When rhombohedral Sr2PtSe (strontium platinum selenide) (R-3m) is calculated with mBJ (remark: doubtful), the hole mass (harmonic mean over directions) is 0.616 m_e. We ran DFT-r2SCAN on Cs2Sn2O3 (R-3m) and found that its lowest optical phonon at the zone centre (negative if imaginary) is 32.23 cm⁻¹. When monoclinic Mg2 S1 Se4 Te1 Zn4 (Cm) is calculated with r²SCANh, the computed smallest direct gap is 1.938 eV. When CaGeTe2 (R-3m) is calculated with DFT-PBEsol, the volume is 28.7 Å³ per atom. When trigonal Al2 C1 N1 Ta4 (P-3m1) is calculated with PET-OMat-S (machine-learned potential), the lowest optical phonon at the zone centre (negative if imaginary) is 59.87 cm⁻¹. We ran DFT-PBEsol on tetragonal Hg2 P4 Si1 Sn1 (I-4) and found that its computed band gap is 0.44 eV. When rhombohedral Cd1 Se3 Te1 Zn3 (R3m) is calculated with SevenNet-l3i5 (machine-learned potential), the bulk modulus is 51 GPa. When tetragonal intermetallic TiPtAu (P4/nmm) is calculated with DFT-PBEsol, the elastic constant C33 is 327.4 GPa, the elastic constant C44 is 81.87 GPa and the Poisson's ratio (Hill average) is 0.381. We ran B1WC on orthorhombic Al4 P3 Sb1 (Amm2) (-1% strain applied along the [100] axis) (remark: doubtful) and found that its computed band gap is 0.97 eV. When trigonal As3 Ga2 In2 P1 (P3m1) (+2.4% strain applied along the [0001] axis) is calculated with DFT-HSE06, the computed smallest direct gap is 0.395 eV. We ran r²SCAN+rVV10 on monoclinic RuBr3 (ruthenium tribromide) (C2/m) and found that its lowest optical phonon at the zone centre (negative if imaginary) is 66.27 cm⁻¹. When orthorhombic intermetallic RuRh2Al4 (Cmmm) is calculated with DFT (LDA), the density of states within about 0.2 eV of the Fermi level is 0.389 states/eV per atom. We ran optB88-vdW on monoclinic TiZrSnS6 (titanium zirconium tin sulfide) (Cm) (under biaxial strain of -0.8% in the (001) plane) and found that its computed band gap is 0.48 eV. When orthorhombic ScGaAl2N4 (scandium gallium aluminum nitride) (Cmmm) (16 GPa) is calculated with DFT-r2SCAN, the lattice constant a is 5.841 Å, the lattice constant b is 8.272 Å, the lattice constant c is 2.945 Å, the density is 5.244 g/cm³, the mean distance to the nearest neighbour is 2.050 Å and the shortest distance from Ga to its first shell of neighbours is 2.024 Å. We ran DFT-r2SCAN on TiTaSb (I4/mmm) (+5.4% shear strain between [001] and [110]) and found that its mean distance to the nearest neighbour is 2.819 Å, its shortest distance from Ta to its first shell of neighbours is 2.853 Å and its longest distance from Ta to its first shell of neighbours is 3.042 Å. We ran SevenNet-l3i5 (machine-learned potential) on monoclinic Rb2Na2ThO4 (rubidium sodium thorium oxide) (C2/m) and found that its bulk modulus is 39 GPa. We ran SOGGA on monoclinic SrCaHf3O8 (strontium calcium hafnium oxide) (Cm) (remark: doubtful: it includes the strain energy of another functional's geometry) and found that its energy of mixing from Ca2Hf3O8 and Sr2Hf3O8 in the C2/m structure is 4.154 meV/atom. We ran DFT-r2SCAN on triclinic Sc4LaBi3O12 (scandium lanthanum bismuth oxide) (P1) and found that its formation energy is -2.86 eV per atom. When trigonal C1 N1 Zr2 (P3m1) is calculated with PET-MAD-S 1.6 (machine-learned potential), the volume is 12.6 Å³ per atom. We ran DFT-PBEsol on YOs (P63/mmc) and found that its computed band gap is 0.00 eV. We ran DFT-HSE06 on trigonal SiC (carborundum) (P3m1) (under biaxial strain of -1.5% in the (11-20) plane) and found that its lattice constant a is 3.043 Å, its lattice constant c is 12.38 Å, its density is 3.320 g/cm³, its mean distance to the nearest neighbour is 1.861 Å, its shortest distance from C to its first shell of neighbours is 1.859 Å and its longest distance from C to its first shell of neighbours is 1.874 Å. In experiments on unstrained SiC (α, P63mc), the density is 3190 kg/m³, or 3.19 g/cm³ (ceramic). We ran PET-MAD-S 1.6+D3(BJ) (machine-learned potential) on rhombohedral Cd4 Mg1 S2 Se3 (R3m) (-3% strain applied along the [0001] axis) and found that its volume is 26.1 Å³ per atom. When SrMgTl2 (Fm-3m) is calculated with DFT (LDA), the formation energy is -0.38 eV per atom. When BeHgGeS4 (I-4) is calculated with DFT-r2SCAN, the formation energy is -0.59 eV per atom. When YVO4 (P2/c) is calculated with DFT-HSE06, the density is 4.845 g/cm³, the mean distance to the nearest neighbour is 1.828 Å, the lattice constant a is 4.718 Å, the lattice constant b is 5.443 Å, the lattice constant c is 5.441 Å and the β of the conventional cell is 90.00 °. Measurements on YVO4 (I41/amd) find a density of 4.22 g/cm³ (298 K). We ran DFT-HSE06 on orthorhombic intermetallic TaRuNiCu (Pmmm) (under biaxial strain of -0.8% in the (001) plane) and found that its lowest optical phonon at the zone centre (negative if imaginary) is 129.3 cm⁻¹. We ran MACE-MPA-0 (machine-learned potential) on tetragonal AlRh2Si (aluminum rhodium silicide) (P4/mmm) and found that its volume is 13.2 Å³ per atom. We ran DFT-HSE06 on CsKAsH (P3m1) and found that its density is 2.970 g/cm³, its mean distance to the nearest neighbour is 2.501 Å, its lattice constant a is 5.671 Å and its mean distance from the As site to its first shell of neighbours is 1.553 Å. When tetragonal intermetallic Ta4AlGa (I422) is calculated with DFT-r2SCAN, the formation energy is -0.26 eV per atom. When V4In3 (P6/mmm) is calculated with DFT-HSE06 (remark: not the ground state; doubtful), the computed band gap is 0.00 eV. We ran optB86b-vdW+U on Eu2Pd4AsP3 (Amm2) and found that its density of states within about 0.2 eV of the Fermi level is 0.389 states/eV per atom, its spin polarisation near the Fermi level is 3.66 % and its largest spin moment on one atom is 6.693 μB. We ran HSE06+D3 on orthorhombic Br1 Cl1 Lu1 Sc1 Se2 (Pmm2) and found that its lowest optical phonon at the zone centre (negative if imaginary) is 55.99 cm⁻¹.